compound & system & theory & remark & result \\
\hline
H on O's site in a stack of amorphous Al2O3 between Ru(0001) electrodes & 8.1 Å from the electrode's outer plane at interface 1, in the amorphous Al2O3, at a site bonded to 3 Al, 10.5×10¹³ per cm² & HSE06 hybrid DFT & one site in one model; includes another atom's leaving its site; run without spin & change in the electrode's Bader electron count caused by the defect 0.60; shortest bond length of the H atom, to Al 1.720 Å; q$_B$(H), the net Bader charge -0.78 e \\
N_O in the TiN(001)/m-HfO$_2$(010)/TiN(001) stack with 3.7 excess O per nm² & monoclinic HfO$_2$ region, 4.3 Å away from the last atomic plane of the electrode at interface 1, bonded to 3×Hf, 9.4×10¹³ cm⁻² & r2SCAN meta-GGA & one site in one model & change in the electrode's Bader electron count caused by the defect -0.36; q$_B$(N), the net Bader charge -1.75 e; shortest bond length of the N atom, to Hf 2.030 Å \\
substitutional Si_Ta in the a-Ta$_2$O$_5$-based stack between TiN(001) electrodes, O excess 5.2 nm⁻² & site coordinated to 1 N and 6 O, 2.7 Å from the electrode's surface plane at interface 1, 8.6×10¹³ cm⁻² & HSE06 hybrid DFT & one site in one model & change in the electrode's Bader electron count caused by the defect -0.50; q$_B$(Si), the net Bader charge 3.30 e \\
lanthanum on the silicon site in an amorphous HfO$_2$/amorphous SiO$_2$ stack between TiN(001) electrodes with 1.7 excess oxygen atoms per nm² & 3.5 Å from the electrode's outer plane at interface 2 (with the amorphous SiO2), in the amorphous SiO2, at a site bonded to 4 O, 8.6×10¹³ per cm² & r2SCAN meta-GGA & one site in one model; the defect moves or rebonds away from this site; includes another atom's leaving its site & change in the electrode's Bader electron count caused by the defect -0.37; shortest bond length of the La atom, to O 2.160 Å; q$_B$(La), the net Bader charge 2.22 e \\